ordered LiCu3Zr0.5Ti0.5Te4 (F-43m, #216)
functional: DFT (PBEsol)
volume: 24.7 A^3/atom

ordered Li4Sn0.5Ge0.5O4 (Amm2, #38)
functional: DFT (PBEsol)
volume: 10.0 A^3/atom

ordered Hf0.5Ti0.5Ag (Cmm2, #35)
functional: DFT-LDA
volume: 16.9 A^3/atom

La3YSn4 intermetallic (Cm, #8)
functional: r2SCAN+SOC
volume: 31.1 A^3/atom

Ni4BC (I422)
functional: PET-OMat-S (machine-learned potential)
volume: 8.7 A^3/atom

Rb2CuAuCl2Br4 (I4/mmm)
functional: DFT (PBEsol)
volume: 29.0 A^3/atom

RuSn3Pb5 (Amm2)
functional: HISS
volume: 26.9 A^3/atom

Ba2Sr2Zn (Fmmm)
functional: SevenNet-l3i5 (machine-learned potential)
volume: 49.9 A^3/atom

SrAg3Ga intermetallic (I4mm, #107)
functional: MACE-MPA-0 (machine-learned potential)
remark: doubtful: it relaxed to a cell whose proportions differ from the given one's by over 8%
volume: 23.6 A^3/atom

ordered Ba2Si0.5Ge0.5O4 (Pm, #6)
functional: DFT (PBEsol)
volume: 17.2 A^3/atom

MoCuAl4 intermetallic (P4/mmm, #123)
functional: DFT (PBEsol)
volume: 16.9 A^3/atom

ZnPb3S3Se (Amm2)
functional: DFT (PBEsol)
volume: 24.0 A^3/atom